DFT results

## InGa₂PAs₂ [P3m1]
DFT-LDA results
elastic constant C44: 34.85 GPa
Poisson's ratio (Hill average): 0.267
Vickers hardness (empirical estimate): 5.900 GPa
longitudinal speed of sound in a polycrystal: 4.875 km/s
transverse speed of sound in a polycrystal: 2.748 km/s
elastic Debye temperature: 318.8 K